Simulation summary

With DFT-r2SCAN, we obtain for CaPt$_{2}$Zn$_{3}$ (space group P6/mmm, no. 191) an atomic volume of 17.3 Å^3/atom.

Calculations on Rb2YScSe3S (space group Pm) with DFT-HSE06 yield an atomic volume of 28.3 Å^3/atom.

With DFT-PBEsol, we obtain for Hf$_{8}$Rh$_{2}$AgAu (space group I4/mmm, no. 139) ((110) biaxial strain, ε = -1%) an atomic volume of 18.9 Å^3/atom.

With DFT-PBEsol, we obtain for ordered Mg$_{0.5}$Zn$_{0.5}$Lu (space group P4/mmm, no. 123) an atomic volume of 22.6 Å^3/atom.

With DFT-PBEsol, we obtain for PtRhCuAl$_{3}$ (space group Pmm2, no. 25) an atomic volume of 16.0 Å^3/atom.

With PET-OMat-S (machine-learned potential), we obtain for MgLa2GeO6 (space group R-3) an atomic volume of 12.1 Å^3/atom.

Calculations on B2 RhAl (space group Pm-3m) (+1% uniaxial strain along [110]) with r2SCAN+D3(BJ) yield an atomic volume of 13.1 Å^3/atom.

Calculations on Rb$_{2}$TiCl$_{4}$Br$_{2}$ (space group I4/mmm, no. 139) with DFT-r2SCAN yield an atomic volume of 29.6 Å^3/atom.

Calculations on PbSnSSe (space group P2/m, no. 10) with optB88-vdW yield an atomic volume of 27.3 Å^3/atom.

With DFT-r2SCAN, we obtain for Hf$_{2}$CAl (space group R3m, no. 160) an atomic volume of 16.6 Å^3/atom.

With DFT-r2SCAN, we obtain for MgBeSi2As4 (space group I-4) an atomic volume of 21.2 Å^3/atom.

Calculations on CaZrPbO$_{5}$ (space group P$\bar{1}$, no. 2) with r2SCAN+rVV10 yield an atomic volume of 14.0 Å^3/atom.

Calculations on Ti$_{2}$Te (space group I4/mmm, no. 139) with TM yield an atomic volume of 17.8 Å^3/atom.

With DFT (LDA), we obtain for ordered In$_{2}$Se$_{2.5}$S$_{0.5}$ (space group Cm, no. 8) (+1.2% uniaxial deformation along [010]) an atomic volume of 24.0 Å^3/atom.

Calculations on ordered In$_{0.5}$Al$_{0.5}$N (space group P3m1, no. 156) (+1.5% uniaxial deformation along [0001]) with DFT-PBEsol yield an atomic volume of 13.0 Å^3/atom.

Calculations on SnSi7 (space group Amm2) (+0.75% uniaxial strain along [001]) with DFT-PBEsol yield an atomic volume of 21.7 Å^3/atom.